Calculated properties

Within r²SCAN on r²SCAN+rVV10 geometries, an S atom (in a molecule with no bond to the surface; bonded to H and C; accepting an H bond from O) of intact adsorbed PhSH on α-cristobalite SiO2(101) surface with 4.9 single silanol groups per nm² (at a coverage of 0.61/nm²) is found to have a Q_Bader of S (ground state) of 0.07 e, a net Bader charge of the core-ionized sulfur atom, core-hole charge included of -0.01 e and a Bader electron gain ΔN of the adsorbate in response to core ionization (overestimates the transferred charge) of 0.08.
A Si atom (bonded to 1 F at 1.59 Å, 2 O at 1.62 to 1.63 Å and 1 Si at 2.28 Å; bonded to the added F; 0.4 Å into the amorphous SiO2 from the interface) at a regular Si-Si bond with added 2 F (charge 0; 0.6 Å into the Si from the interface) in a stack of SiO2/Si(001) stack (structure 3) was studied in DFT-HSE06 (remark: one small model of the interface; atoms move off their sites), where its q_Si (IAO, ground state) equals 1.50 e.